Q: What does HSE give for the Mg1 O3 Zn2(11-20) surface (space group P-3m1, #164) (9.0 Å thick)?
A: The electron affinity (EA) is 3.51 eV.

Task: estimate the DFT-LDA result for the (11-20) surface of KBiSeTe (space group R3m) (6.6 Å film).
Answer: electron affinity (EA) 3.67 eV